Computed values

the 180° domain wall on (31-40) in wurtzite AlN, an IDB* with a kink every 3½ cells, whose step moves those kinks, at -4% biaxial strain across the polar axis by r2SCAN+rVV10 (remark: this method missed its lab check) → expansion perpendicular to the domain wall 2 pm
the 180° domain wall on (11-20) in wurtzite ZnO, the armchair inversion boundary, at +5% biaxial strain across the polar axis by r2SCAN+rVV10 (remark: this method missed its lab check) → expansion perpendicular to the domain wall 4 pm